Calculated properties

TiGeO₄ [P2₁/c] (uniaxial strain ε = -1.5% along [100]) was studied in PBEsol, where its longest distance from O to its first shell of neighbours equals 1.961 Å and its mean transverse strain equals 0.501 %.

SnGeSi₂O₈ [Imm2] (P = 5 GPa) was studied in PBEsol, where its longest distance from O to its first shell of neighbours equals 2.003 Å and its change in volume equals -2.009 %.

InAl₃O₆ [Cm] (biaxially strained by -0.5% in the (001) plane) was studied in PBE, where its longest distance from O to its first shell of neighbours equals 2.199 Å and its strain normal to the (001) plane equals 0.276 %.

GeSi₂O₆ [C222] was studied in r2SCAN, where its longest distance from O to its first shell of neighbours equals 1.724 Å.